DFT results

o-HfO2 in Pca21, Y–Zr defect pair (YHf–ZrHf), charge 0, spin 1/2, about C1 symmetry, nucleus: Hf with 7 O at 2.08 to 2.21 Å, 2.13 Å from the atom with the most spin
functional: DD-PBE0 on HSE06 geometries
remark: the electron may be partly the host's own
atomic spin population (Voronoi partitioning): -0.008 electrons